Simulation summary

WAl5 (P6322), Hg substituting for Al (site 1 of 3), 1 in 30 by MS-B86bl (remark: doubtful: it includes the strain energy of another functional's geometry) => substitution energy 1.5 eV
LaPd4Se2 (P42/mnm), Te substituting for Se, 1 in 8 by SCAN (remark: doubtful: it includes the strain energy of another functional's geometry) => substitution energy 0.0 eV
Fe-langasite Sr3Fe3Si2SbO14, substitutional Zn impurity at the Fe site, 1 in every 6 substituted by HSE (remark: not the ground state) => substitution energy 2.9 eV
calcium orthostannate (Pbam, #55), substitutional Rh impurity at the Ca site, 1 in every 8 substituted by r²SCAN (remark: doubtful: it includes the strain energy of another functional's geometry) => substitution energy 7.0 eV
L21 TiCu2Al, substitutional Pt impurity at the Cu site, 1 in every 16 substituted by GGA-PBEsol (remark: doubtful) => substitution energy -1.6 eV
Cd2 Hg1 S3 (Cm, #8), substitutional P impurity at the S site (site 2 of 6), 1 in every 18 substituted by HSE (remark: doubtful: it includes the strain energy of another functional's geometry) => substitution energy 2.7 eV
Ag1 C1 N1 O1 (P21/m, #11), substitutional Sn impurity at the N site, 1 in every 8 substituted by rVV10 => substitution energy 2.3 eV
LaAlGe (P63/mmc), Hf substituting for La (site 1 of 2), 1 in 12 by rVV10 (remark: doubtful: it includes the strain energy of another functional's geometry) => substitution energy 2.2 eV
Cu2 Li1 Se4 Ta1 (P-42m, #111), substitutional W impurity at the Ta site, 1 in every 4 substituted by MACE-MPA-0+D3(BJ) (machine-learned potential) => substitution energy 1.3 eV
Co2AuSi4 (R-3m), Li substituting for Au, 1 in 4 by vdW-DF3-opt2 (remark: doubtful: it includes the strain energy of another functional's geometry) => substitution energy 0.3 eV
Ga7 Ni3 (Im-3m, #229), substitutional Pt impurity at the Ni site, 1 in every 12 substituted by r²SCAN => substitution energy -0.8 eV
Ga5AlSb6 (Pmm2), Zn substituting for Ga (site 2 of 3), 1 in 10 by GGA-PBEsol => substitution energy 0.4 eV
MgGeAs2 (I-42d), Mo substituting for Ge, 1 in 8 by r²SCAN => substitution energy 1.6 eV
Ge6 Si1 Sn1 (I-4, #82), substitutional Pb impurity at the Ge site (site 2 of 3), 1 in every 24 substituted by vdW-DF2 (remark: doubtful: it includes the strain energy of another functional's geometry) => substitution energy 0.8 eV
Cs1 P3 Zn4 (P4/mmm, #123), substitutional Se impurity at the P site (8-fold site), 1 in every 12 substituted by HSE (remark: doubtful: it includes the strain energy of another functional's geometry) => substitution energy 0.1 eV
As4 Mg1 Ru6 (P-6m2, #187), substitutional Au impurity at the Ru site (4-fold site), 1 in every 18 substituted by HSE => substitution energy 0.8 eV
Al12 Mn1 (Im-3, #204), substitutional Ru impurity at the Mn site, 1 in every 4 substituted by SevenNet-l3i5 (machine-learned potential) => substitution energy -1.1 eV
At1 Bi2 Lu1 O4 (P4/mmm, #123), substitutional Pb impurity at the Bi site, 1 in every 8 substituted by BLYP (remark: doubtful: it includes the strain energy of another functional's geometry) => substitution energy 0.0 eV
Ga1 Ni1 Ta1 (P31m, #157), substitutional Ge impurity at the Ga site, 1 in every 9 substituted by r²SCAN => substitution energy 0.3 eV
N3 Nb2 Ti1 (P-6m2, #187), substitutional P impurity at the N site (next to 6 Nb), 1 in every 12 substituted by MS-PBEl (remark: doubtful: it includes the strain energy of another functional's geometry) => substitution energy 2.8 eV
Al5 Rh2 (P63/mmc, #194), substitutional Cd impurity at the Al site (next to 6 Al and 6 Rh), 1 in every 20 substituted by optB88-vdW (remark: doubtful: it includes the strain energy of another functional's geometry) => substitution energy 1.7 eV
Al4 As2 Ga1 Sb3 (I-4m2, #119), substitutional Ge impurity at the Ga site, 1 in every 5 substituted by PET-MAD-S 1.6 (machine-learned potential) => substitution energy 1.0 eV
Pt2PdNi6 (P42/mnm), Mn substituting for Pd, 1 in 4 by r²SCAN => substitution energy -0.9 eV
Hf3S4Se2, Y substituting for Hf in a sheet, 1 in 12 by r2SCAN+D3(BJ) (remark: doubtful) => substitution energy 0.2 eV